Calculated properties

When an O vacancy near the interface of amorphous Al2O3 on bixbyite In2O3(001) (0.0 Å into the bixbyite In2O3 from interface 1, at a site bonded to 1 Al + 2 In) is calculated with HSE06 (remark: one site in one model; this method missed its lab check), the isotropic HFCC (115In) of the atom with the largest spin population, charge state +1 is 2429.4 MHz. We ran r2SCAN on HSE06 geometries on a substitutional ruthenium impurity at the hafnium site (Ru(Hf)) in m-HfO2 (charge -3, spin 1/2, about C1 symmetry, nucleus: O with 3 Hf at 2.05 to 2.15 Å, 3.11 Å from the atom with the most spin) (remark: this charge is never the stable one) and found that its electric quadrupole interaction constant eQV_zz/h of O-17 is -0.62 MHz and its net spin within the atom's Voronoi cell is 0.024 electrons. When SiHCl3* → SiCl3* + H* on the Si-terminated (10-11) surface of hexagonal MoSi2 is calculated with optB88-vdW//rev-vdW-DF2 (remark: not checked against measurements), the Δ_rE for separately adsorbed species is -0.62 eV. We ran B2GP-PLYP-D3(BJ)//ωB97X-D3(BJ) on the gas-phase dissociative ionization e⁻ + RuCl2(NH2) → RuCl2⁺ + NH2 + 2 e⁻ (remark: not checked against measurements) and found that its thermochemical reaction threshold ΔE(0 K) is 11.96 eV. When gaseous SiClBrI (name: bromochloroiodosilyl radical) is calculated with ωB97M-V//ωB97X-D3(BJ), the Si 3p AO contribution to the ionized MO (vertical ionization) is 30 %, the Si 3s AO contribution to the ionized MO (vertical ionization) is 21 %, the I 5p AO contribution to the ionized MO (vertical ionization) is 20 %, the Br 4p AO contribution to the ionized MO (vertical ionization) is 14 %, the Cl 3p AO contribution to the ionized MO (vertical ionization) is 10 % and the hole-orbital weight outside the occupied free-atom shells (vertical ionization) is 4 %. We ran CCSD(T)//ωB97X-D3(BJ) on the gas-phase dissociative ionization e⁻ + GaMe(O2CH) → GaMe⁺ + O2CH + 2 e⁻ (remark: not checked against measurements) and found that its thermochemical reaction threshold ΔE(0 K) is 11.15 eV. When the reaction TaFCl(g) + e⁻ → TaF(g) + Cl⁻(g) is calculated with B2GP-PLYP-D3(BJ)//ωB97X-D3(BJ) (remark: not checked against measurements; a ground state's spin is unsure; spin-contaminated), the thermochemical reaction threshold ΔE(0 K) is 1.54 eV. When the etch step Br2(g) → 2 Br (each on 1 Si) (Br2 breaking its Br-Br bond) on Si(100) (clean, p(2×2), buckled dimers) (1.18 nm² supercell) is calculated with r2SCAN+rVV10, the shift in the cell's outward dipole moment in the adsorbed-product state, referenced to the surface before the step is -0.13 e Å. When Pt on Ga's site in InGaZnO4 (P2/m) (Ga and Zn ordered in rows, charge 0, spin 1/2, about Cs symmetry, nucleus: Ga with 5 O at 1.91 to 2.02 Å, 3.14 Å from the atom with the most spin) is calculated with PBEsol on HSE06 geometries, the ⁶⁹Ga quadrupole coupling constant is 15.6 MHz and the net spin within the atom's Voronoi cell is -0.001 electrons. When CH2CCCCH2 on (010)-oriented ScSi with a mixed Sc/Si terminating layer (crystal axes chosen so that c < a < b) is calculated with r2SCAN+rVV10//rev-vdW-DF2 (remark: the same calculation in rev-vdW-DF2 missed its lab check on binding energies), the adsorption Gibbs free energy ΔG_ads(T, p) at T = 200 °C and p = 10 Pa, harmonic approximation is -2.29 eV, the adsorption Gibbs free energy ΔG_ads(T, p) at T = 300 °C and p = 10 Pa, harmonic approximation is -2.01 eV and the adsorption Gibbs free energy ΔG_ads(T, p) at T = 400 °C and p = 10 Pa, harmonic approximation is -1.73 eV. We ran one-shot HSE06 on r2SCAN+rVV10 orbitals and geometries on a free-standing (100) film of 5 cation layers cut from rock salt (Fm-3m) GaN (bare) (remark: this method missed its lab check; the k-mesh can miss a band edge) and found that its mean bulk-based ionization potential (IP) of the top and bottom surfaces is 5.34 eV. When a single Ru adatom on the W(110) surface whose outermost layer is one-quarter Ag is calculated with transition-state theory on RPBE with r2SCAN+rVV10's prefactor (remark: not checked against measurements; the added element's arrangement is assumed), the per-path rate constant for hopping in the lowest-barrier direction at 25 °C is 4e-23 s⁻¹, the per-path rate constant for hopping in the lowest-barrier direction at 100 °C is 4.4e-16 s⁻¹, the per-path rate constant for hopping in the lowest-barrier direction at 250 °C is 4.6e-08 s⁻¹ and the per-path rate constant for hopping in the lowest-barrier direction at 400 °C is 0.0013 s⁻¹.